Task: estimate the r²SCAN on HSE06 geometries result for scandium substituting for hafnium adjacent to hydrogen in an interstitial position in monoclinic hafnium(IV) oxide (charge -1, spin 1/2, about C1 symmetry, nucleus: Hf with 7 O at 2.04 to 2.26 Å, 5.79 Å from the atom with the most spin) (remark: this charge is never the stable one).
Answer: local spin population from Voronoi analysis 0.013 electrons